Computed values

When the etch step (*Si)GeH(OH)2 → *SiH + Ge(OH)2(g) (Ge(OH)2 leaving) on Si(111) with one H on each top Si atom (cell area 1.15 nm²) is calculated with r2SCAN+rVV10, the bond distance of the new Si–H bond in the final state is 1.50 angstrom.